{"compound": "low-density amorphous InGaZnO4 (5.53 g/cm³)", "system": "Ga atom (bonded to 4 O at 1.82 to 1.88 Å), pristine, quenched model 6", "method": "r2SCAN", "remark": "such values missed their lab check; a learned potential made the glass", "⁷¹Ga C_Q [MHz]": -15.4, "asymmetry ηQ of the quadrupole coupling tensor": 0.57}